When a chlorine interstitial defect in Al$_3$Li in Pm$\bar{3}$m is calculated with RPBE (remark: not checked against measurements; a lower pair with a displaced host atom isn't counted), the ΔE$_f$ relative to the most stable Cl site (Al-rich limit set by E$_f$ = 0 for a native defect) is 0.80 eV, the ΔE$_f$ relative to the most stable Cl site (Li-rich limit set by E$_f$ = 0 for a native defect) is 0.91 eV and the relative formation energy of Cl (most stable site = 0) at chemical potentials midway between the two limits is 0.85 eV.